Simulation summary

PtPdNi2SiGe3 (space group Pm) was studied in r²SCAN, where its calculated density equals 9.534 g/cc, its average nearest-neighbor distance ⟨d_NN⟩ equals 2.371 Å, its cell parameter a equals 5.513 Å, its unit-cell parameter b equals 3.511 Å, its lattice parameter c equals 5.983 Å and its cell angle beta (conventional cell) equals 90.37 deg.
Within r²SCAN, Al5P2Sb3 (space group Imm2) is found to have a calculated density of 3.658 g/cc, an average nearest-neighbor distance ⟨d_NN⟩ of 2.471 Å, a cell parameter a of 4.164 Å, a unit-cell parameter b of 20.81 Å, a lattice parameter c of 5.892 Å and an average nearest-neighbor distance around Al (CN = 4) of 2.556 Å.
BiSbSSeTe (space group Pm) was studied in HSE06+D3, where its calculated density equals 6.413 g/cc, its average nearest-neighbor distance ⟨d_NN⟩ equals 2.764 Å, its cell parameter a equals 7.136 Å, its unit-cell parameter b equals 4.106 Å, its lattice parameter c equals 10.41 Å and its cell angle beta (conventional cell) equals 104.9 deg.
Na3Cu3P2Se7S (space group P1) was studied in r²SCAN, where its calculated density equals 4.061 g/cc, its average nearest-neighbor distance ⟨d_NN⟩ equals 2.339 Å, its cell parameter a equals 6.379 Å, its unit-cell parameter b equals 6.500 Å, its lattice parameter c equals 8.961 Å and its average nearest-neighbor distance around S (CN = 2) equals 2.172 Å.